First-principles data

| Crystal | Space group | Case | Functional | Result |
|---|---|---|---|---|
| Si₂GeN₄ | P2₁/m, #11 | - | r2SCAN meta-GGA | lattice parameter along the a axis 7.726 angstrom; b-axis length 2.960 angstrom; cell parameter along the c axis 7.762 angstrom |
| Hf₂Ge | I4/mcm, #140 | (101) surface, 8.2 Å film | DFT (PBEsol) | electron work function 3.64 eV |